First-principles data

At the DFT-LDA level, a (110)-cut slab of ordered Sc0.5Al0.5N (thickness ≈ 8 Å, indexed as {100} in the underlying cubic cell, Lu substituted for the outermost Sc) shows an ionization potential of 2.71 eV.